First-principles data

CaCO3 (Ama2) (+2% biaxial strain in the (001) plane) was studied in RPBE, where its calculated band gap equals 4.8 eV.
B3V3N8 (P-6) (uniaxially strained by -1.5% along [1-100]) was studied in GGA-PBEsol, where its calculated band gap equals 0.0 eV.
Within GGA-PBEsol, SbSn2 (P2) (fixed PbSn2 cell) is found to have a calculated band gap of 0.0 eV.
In the lab, unstrained ZnO (P63mc) shows a band gap of 3.2 eV (300 K). zincite (zinc oxide) (biaxially strained by -3% in the (11-20) plane) was studied in WC, where its calculated band gap equals 0.6 eV.
Within rev-vdW-DF2, Sc2GeSb2Se7 (P-3m1) (+1.5% biaxial strain in (0001), no Poisson relaxation) is found to have a calculated band gap of 0.4 eV.
BeY2As2Te (P-6m2) was studied in HSE, where its calculated band gap equals 1.4 eV.
Zr5AuSn3 (P63/mcm) was studied in optB88-vdW, where its calculated band gap equals 0.0 eV.
As measured, unstrained NbS2Cl2 (C2/m) has a band gap of 1.89 eV (single crystal, 298 K, indirect, optical absorption). NbS2Cl2 (C2/m) (uniaxially strained by -1.6% along [100]) was studied in PBE+D3(BJ), where its calculated band gap equals 1.3 eV.